Simulation summary

Compound	Symmetry	Case	Theory	Remark	Energy of formation [eV]
Ca3Pd4Al4	I-42m	neutral Al vacancy, 33-atom cell, from the pure elements	SCAN+rVV10	doubtful: it includes the strain energy of another functional's geometry	2.2
Al4P3As	Pmm2	neutral Al vacancy (next to 4 P), 32-atom cell, from the pure elements	rVV10	doubtful: it includes the strain energy of another functional's geometry	5.0
hexagonal titanium trialuminide	P6<sub>3</sub>/mmc	neutral titanium-on-aluminum antisite, 48-atom cell, Ti-rich	DFT-r2SCAN	-	-0.6
rhombohedral Pt-Au-Ag compound PtAu<sub>8</sub>Ag<sub>6</sub>	R-3	neutral gold vacancy (next to 6 Ag and 7 Au), 30-atom cell, from the pure elements	DFT (LDA)	doubtful: it includes the strain energy of another functional's geometry	1.5
monoclinic In<sub>2</sub>Ga<sub>6</sub>P<sub>7</sub>As	Cm	neutral gallium vacancy (site 2 of 4), 32-atom cell, from the pure elements	r2SCAN+D3(BJ)	-	4.1
trigonal tantalum tungsten nitride (TaWN)	P3m1	neutral nitrogen vacancy, 27-atom cell, from the pure elements	DFT-PBEsol	doubtful	0.4
tetragonal Mo-Pd compound MoPd<sub>2</sub>	I4/mmm	neutral palladium vacancy, 27-atom cell, Pd-rich	optPBE-vdW	doubtful: it includes the strain energy of another functional's geometry	1.8
tetragonal Pd-Ni-Ag compound Pd<sub>6</sub>NiAg	P4/mmm	neutral palladium vacancy (next to 4 Ag and 8 Pd), 32-atom cell, from the pure elements	DFT-r2SCAN	doubtful: it includes the strain energy of another functional's geometry	0.9
monoclinic tricopper silicide	C2/m	neutral carbon interstitial, 32-atom cell, Cu-rich	MACE-MPA-0 (machine-learned potential)	-	2.6
orthorhombic Cd<sub>2</sub>Hg<sub>3</sub>S<sub>3</sub>Se<sub>2</sub>	Imm2	neutral lithium interstitial, 30-atom cell, from the pure elements	DFT-HSE06	doubtful: it includes the strain energy of another functional's geometry	-0.6
rhombohedral Cd<sub>2</sub>Zn<sub>5</sub>S<sub>6</sub>Se	R3m	neutral sulfur vacancy (site 1 of 6), 42-atom cell, from the pure elements	r2SCAN+D3(BJ)	-	4.3
Ti8PdSi2Sb4	C2	neutral Ar interstitial, 30-atom cell, from the pure elements	DFT-HSE06	doubtful: it includes the strain energy of another functional's geometry	5.3
Zr5TaC2N4	P-6m2	neutral N vacancy (6-fold site), 48-atom cell, from the pure elements	DFT-PBEsol	-	3.2
orthorhombic Cu-Al-Sn compound Cu<sub>14</sub>AlSn	Amm2	neutral copper vacancy (site 7 of 7), 48-atom cell, from the pure elements	DFT-PBEsol	-	1.0
trigonal Ta<sub>2</sub>MoSi<sub>2</sub>C<sub>5</sub>	P3m1	neutral carbon-on-molybdenum antisite, 40-atom cell, from the pure elements	WC	doubtful: it includes the strain energy of another functional's geometry	2.2
trigonal Y-Cu-In compound Y<sub>3</sub>Cu<sub>2</sub>In<sub>3</sub>	P31m	neutral copper-on-indium antisite, 24-atom cell, from the pure elements	optB88-vdW	doubtful: it includes the strain energy of another functional's geometry	0.7